Simulation summary

TiW3 (C2/m)
functional: DFT-LDA
electronic DOS in a window of about ±0.2 eV centered on the Fermi energy: 0.693 states/eV per atom

Li5HfP3 (C2/c), -0.8% biaxial strain in the (001) plane
functional: PBE0@PBE
calculated smallest valence-to-conduction band gap at the same k-point: 2.592 eV

Cd4ZnSeS4 (Cm), under uniaxial strain of -1.2% in the [010] direction
functional: BLYP
atomic volume: 26.3 Å^3/atom

SnGe3S2Se2 (Pm)
functional: PBEsol0
calculated smallest valence-to-conduction band gap at the same k-point: 2.176 eV